Task: estimate the r²SCAN result for BaHf2F10 (space group C2/c).
Answer: mean Bader atomic volume of barium 24.5 Å³, mean Bader atomic volume of hafnium 9.6 Å³ and mean Bader atomic volume of fluorine 15.1 Å³

Q: What does r2SCAN+U+rVV10 give for Br1 Cl4 K1 V1 (space group C2/m)?
A: The conduction-band effective mass is 7.20 m₀.

Q: What does r²SCAN give for Ge4 Ir3 Mg2 Pt1 (space group P-4m2)?
A: The electronic density of states N(E_F) with SO coupling is 0.39 per eV per atom.

Q: What does r2SCAN+rVV10 give for Au1 In1 Te2 (space group Pbcn)?
A: The computed energy band gap is 1.31 eV.

Q: What does r²SCAN give for Mn1 Te2 Zr6 (space group P-62m) (remark: metallic, and in good metals electrons carry most of the heat)?
A: The B/G is 2.07, the longitudinal sound velocity v_L is 4.95 km/s, the transverse acoustic velocity is 2.68 km/s, the mean sound speed is 2.99 km/s, the Debye temp. is 320 K and the theoretical minimum κ_L is 0.74 W m⁻¹ K⁻¹.

Q: What does r²SCAN give for Bi2 Hf1 Ni4 Sb2 Zr2 (space group I-42m)?
A: The splitting of the top two valence bands is 0.00 eV.

Q: What does r2SCAN+rVV10 shifted to the HSE06 gap give for K2 Np1 S3 (space group C2/m)?
A: The refractive index at 589 nm normal to the ab plane is 2.11, the refractive index n_b at 589 nm is 2.29 and the a-axis refractive index at 589 nm is 2.37.

Task: estimate the r²SCAN result for YSbO4 (space group P-1).
Answer: hole effective mass along a direction 16° from [01−1] 7.3 m₀, m* of holes at 20° from the a-axis 13 m₀ and hole effective mass along a direction 13° from [1−1−1] 23 m₀

Q: What does r²SCAN give for Al1 Ce1 Si2 (space group P-3m1)?
A: The ρλ figure of merit along the worst transport axis is 105 ×10⁻¹⁶ Ω m².

Task: estimate the r2SCAN+rVV10 result for Br4 Ge1 Tl2 (space group C2/m).
Answer: distance between the nearest germanium and bromine atoms 2.78 Å and distance between the nearest thallium and bromine atoms 3.32 Å

Task: estimate the r2SCAN+U result for Mo1 Na2 O4 Sc1 (space group P2/m).
Answer: electron mass 17° off the a-axis 2.4 m₀, conduction-band effective mass at 17° from the normal to the (001) plane 3.9 m₀ and conduction-band effective mass along b 5.4 m₀

Q: What does r2SCAN shifted to the HSE06 gap give for Er1 Na1 O2 (space group C2/c)?
A: The long-wavelength limit of the optical refractive index n_∞ is 1.81, the clamped-ion dielectric permittivity ε(∞) is 3.28, the n at 589 nm is 1.84, the Δn (long-wavelength limit) is 0.051, the Δn at 589 nm is 0.054 and the Abbe number is 43.

Q: What does HSE06 give for CaSeF6 (space group R-3)?
A: The computed energy band gap is 5.98 eV.

Task: estimate the r²SCAN result for Pd12 Sb3 Ti1 (space group P4/mmm).
Answer: titanium 3d density of states at the Fermi energy per eV per titanium atom 1.01, palladium 4d density of states at the Fermi energy per eV per palladium atom 0.46, antimony 5s density of states at the Fermi energy per eV per antimony atom 0.054 and antimony 5p density of states at the Fermi energy per eV per antimony atom 0.95

Q: What does r²SCAN give for Hf1 Mg1 Rh2 (space group P4/mmm)?
A: The DOS at the Fermi level is 0.26 per eV per atom.

Task: estimate the r²SCAN result for Pt9 Rh1 Zr2 (space group P4/mmm).
Answer: avg. Bader charge (Zr) 1.95 e, avg. Bader charge (Rh) 0.27 e and avg. Bader charge (Pt) -0.46 e

Q: What does r2SCAN+U give for Fe1 O5 P1 Zn1 (space group Cc)?
A: The maximum spin moment within an atomic sphere is 3.92 μB and the energy of the lowest competing magnetic order relative to the lowest altermagnetic order is -1.7 meV per magnetic atom.

Task: estimate the r2SCAN+U result for cubic quadruple perovskite SrMn7O12.
Answer: bulk modulus B_0 197 GPa

Q: What does r2SCAN+rVV10 give for C15H13N3O2S (space group P-1)?
A: The V/N is 9.8 Å³ per atom.

Q: What does r2SCAN + spin-orbit coupling give for C16H12N4O2S (space group P-1)?
A: The r2SCAN-calculated gap including spin-orbit effects is 0.85 eV.

Q: What does r²SCAN give for C14 Cu2Cd?
A: The real part of the dielectric function at 633 nm is -18 and the optical dielectric constant (imaginary part, 633 nm) is 8.9.

Q: What does r2SCAN+rVV10 give for Ba2 Ge1 S5 Y1 (space group Cmc2_1)?
A: The DOS at the Fermi level is 0.038 per eV per atom.

Task: estimate the r2SCAN+rVV10 result for Cu1 Pu1 Rb1 S3 (space group Cmcm).
Answer: DOS effective mass m_d* of the conduction band 6.5 m₀, N_C (300 K) 4.2e+20 cm⁻³, energy offset of the next same-spin conduction band 0.00 eV, separation between E_c↑ and E_c↓ 1.31 eV, hole effective mass 2.4 m₀ and hole density-of-states effective mass 2.4 m₀

Task: estimate the r2SCAN+U result for F4 O2 Pu1 Tl2 (space group C2/m).
Answer: V/N 17.8 Å³ per atom

Task: estimate the r²SCAN result for TiIr8 (space group I4/mmm).
Answer: V/N 14.3 Å³ per atom

Task: estimate the r2SCAN shifted to the HSE06 gap result for Li1 O8 Sm1 W2 (space group P-1).
Answer: long-wavelength limit of the optical refractive index n_∞ 2.05, clamped-ion dielectric permittivity ε(∞) 4.22, n at 589 nm 2.10, Δn (long-wavelength limit) 0.076, Δn at 589 nm 0.085 and Abbe number 31

Q: What does r2SCAN+rVV10 give for CH3Br (space group Cmc21)?
A: The conduction-band effective mass along b is 0.72 m₀, the effective mass of electrons along the crystallographic c axis is 0.86 m₀ and the m_e* along a is 1.1 m₀.

Task: estimate the r²SCAN result for Ir1 La1 Mg1 (space group P-62m).
Answer: reflectance at a wavelength of 450 nm 53 %, reflectance at a wavelength of 550 nm 53 %, reflectance at a wavelength of 633 nm 53 % and reflectance at a wavelength of 650 nm 53 %

Q: What does r2SCAN+U give for Co1 O3 Sr1 (space group Cmc2_1)?
A: The distance between the nearest cobalt and oxygen atoms is 1.78 Å and the distance between the nearest strontium and oxygen atoms is 2.65 Å.

Task: estimate the HSE06 result for Bi1 Cd1 H1 Sr1 (space group P4/nmm).
Answer: computed E_g^dir 1.02 eV, computed band gap with SOC 0.27 eV and computed lowest direct energy gap with spin–orbit effects 0.37 eV

Q: What does r²SCAN give for Ir4 Y3 Zr1 (space group P4/mmm)?
A: The real part of the dielectric function at 633 nm is -6.6 and the optical dielectric constant (imaginary part, 633 nm) is 13.

Task: estimate the r2SCAN+rVV10 shifted to the HSE06 gap result for Br8 K6 Sn1 (space group R-3).
Answer: direct-transition absorption onset at α = 1 × 10⁴ cm⁻¹ 4.32 eV, computed absorption onset relative to the band gap 0.08 eV, direct-transition absorption onset at α = 10 × 10⁴ cm⁻¹ 4.33 eV, linear absorption coefficient (direct transitions, 589 nm) 0.00 per μm and theoretical maximum power conversion efficiency of a 0.5 μm thick solar cell from direct absorption 0.0 %